compound & space group & case & method & remark & result \\
\hline
orthorhombic Ra$_{2}$ScGaO$_{5}$ & Imma, No. 74 & - & r2SCAN & - & density 7.47 g/cm^3; ΔE vs. competing phases -9 meV per atom; cohesive energy per atom 5.60 eV/atom \\
NaCl-type calcium selenide & - & - & r2SCAN+rVV10 & - & volume 25.8 Å³ per atom \\
Na2CdS2 & P-4m2 & - & r2SCAN & - & ΔE vs. competing phases 48 meV per atom \\
cubic Ba$_{2}$Pt & Fm$\bar{3}$m, No. 225 & (331) facet & PBE & - & specific surface energy 0.36 J m-2 \\
10^20.28 cm⁻³ Nb-doped WS$_{2}$ from growth at 900 °C and anion share 0 & - & - & VASP (PBEsol with hybrid band edges) & an upper limit & log₁₀ of the concentration of compensating charges in cm⁻³ 12 \\
tetragonal BaCaSb & I4/mmm, No. 139 & - & r2SCAN+rVV10 & - & volume 37.2 Å³ per atom \\
Rb2Li3InS4 & P4222 & - & PBEsol & - & density 3.17 g/cm^3 \\
orthorhombic barium zinc fluoride & Cmc2$_{1}$, No. 36 & - & r2SCAN+rVV10 & - & calculated minimum direct band gap 5.38 eV \\
monoclinic Cu$_{4}$Hg$_{2}$Cd$_{5}$S$_{9}$ & C2, No. 5 & - & r2SCAN & - & total magnetic moment per atom 0.00 μB per atom \\
GeH2Cl(NHMe), 250 °C & - & - & B3LYP-D3(BJ) saddle energies with OrbMol vibrations in transition-state theory & - & log10 of the selectivity toward oxide 2.11 \\
Si: silicon with 1 B and 1 Sb added, and 4 Si removed, structure f8bdc8 & - & - & our DFT code (PBEsol) & - & energy difference ΔE with respect to the starting configuration -1.36 eV \\
tetragonal KRuAs & P4/nmm, No. 129 & - & r2SCAN+rVV10 & - & total magnetic moment per atom 0.00 μB per atom \\
ilmenite CdTiO3 & R-3 & - & r2SCAN & - & total magnetic moment per atom 0.00 μB per atom \\
orthorhombic La$_{2}$ThBi$_{3}$ & Immm, No. 71 & (130) facet & r2SCAN+rVV10 & - & specific surface energy 0.70 J m-2 \\
cubic LaMo$_{3}$B$_{3}$ & Pm$\bar{3}$n, No. 223 & - & r2SCAN & - & E$_{form}$ 0.15 eV/atom \\
+2%-strained 3C-SiC(111) with 66.7% F and 33.3% Cl coverage on its Si face & - & - & PBEsol & counted from the hydrogen-terminated face & additional surface stress -0.315 N/m \\